## W₂MoSi₆ in Fmmm, neutral Mo-on-Si antisite defect (next to 3 Mo, 5 Si and 2 W), 27-atom supercell, referenced to the pure elements
DFT (PBE) results
remark: doubtful: it includes the strain energy of another functional's geometry
E_f: 3.90 eV

## TiMoN₂ in P6̄, Nb-on-Mo substitution (site 1 of 3), doped with 16.7% niobium
DFT-LDA results
density of states within about 0.4 eV of the Fermi energy: 0.194 states/eV per atom